We ran OFR2 on CaLiAs [I4/mmm] and found that its formation energy per atom is -0.96 eV/atom.
We ran r2SCAN+D3(BJ) on AsFrNa2S4 [No. 121] and found that its formation energy per atom is -1.01 eV/atom.
When BaLaTe2 [No. 166] (-1% biaxial strain in the (0001) plane) is calculated with HSE06, the volume is 37.4 Å3/atom.
When Al2InMn [No. 139] is calculated with HSE06, the calculated band gap is 0.00 eV.
When MgS3Zn2 [No. 156] (+1% biaxial strain in the (0001) plane) is calculated with optPBE-vdW, the volume is 21.6 Å3/atom.
When CGaTa2 MAX phase [No. 194] (+2.4% biaxial strain in the (0001) plane) is calculated with SevenNet-l3i5 (machine-learned potential), the volume is 14.8 Å3/atom.
We ran PBEsol on AlY3 [No. 221] and found that its formation energy per atom is -0.20 eV/atom.
When Cu2FeO6Sr3 [No. 12] (on the lattice of Ca3FeCu2O6) is calculated with PBEsol, the calculated band gap is 0.00 eV.
We ran HSE06 on AlGa3N2P2 [No. 139] and found that its volume is 13.0 Å3/atom.
When ClF3PdRb2 [No. 38] (+6.75% shear strain between [001] and [010]) is calculated with r²SCAN, the lowest optical-branch frequency at the BZ center (negative for an imaginary mode) is 65.31 1/cm.
When CdClSb [No. 11] is calculated with HSE06+D3(BJ) (remark: doubtful: it relaxed to a cell whose proportions differ from the given one's by over 8%), the calculated band gap is 0.80 eV.
We ran SevenNet-l3i5 (machine-learned potential) on Zr2SiSb3 [P-4m2] and found that its volume is 22.4 Å3/atom.
We ran GAM on Ir2PdSi2 [P4/mbm] (on the lattice of Co2PdSi2) and found that its density of electronic states g(E) within roughly 0.2 eV on either side of the Fermi level is 0.285 states/eV per atom.
When MgCd5Te6 [C222] is calculated with LDA, the calculated band gap is 0.70 eV.
We ran PET-OMat-S (machine-learned potential) on AlGa2PSb2 [No. 44] and found that its formation energy per atom is -0.23 eV/atom.
We ran HSE06 on Al2Se5 [No. 87] and found that its calculated band gap is 2.34 eV.